DFT results

1. B2PN (P-4m2, tetragonal): PET-OMat-S (machine-learned potential) ΔH_mix relative to BP (F-43m) and BN (F-43m) 532.4 meV/atom